Calculated properties

Crystal	System	Method	Re-C bond length (avg.) [angstrom]	Shortest O···H contact between neighbouring molecules [angstrom]	Closest intermolecular C···C contact [angstrom]	Shortest C···H contact between neighbouring molecules [angstrom]
solid Re(C7H11)(CO)3 (C7H11 has SMILES C=C(C)[CH-]C(=C)C)	molecular crystal, space group P21/m, 2 formula units per primitive cell, hypothetical packing copied from the Mn analogue	rev-vdW-DF2	2.179	2.35	3.47	2.99